DFT results

HfSiO4 in I41/amd, P on Si's site next to a vacancy of O, charge +1 | r2SCAN (remark: such values missed their lab check, which had only other elements; the frozen core may make Hf's shifts 10 to 20% too large) | initial-state Hf 4f binding-energy shift from the perfect crystal (one atom 2.6 Å from the defect's centre) 0.42 eV | initial-state Hf 4f binding-energy shift from the perfect crystal (one atom 2.8 Å from the defect's centre) 0.59 eV | initial-state Hf 4f binding-energy shift from the perfect crystal (one atom 3.6 Å from the defect's centre) 0.30 eV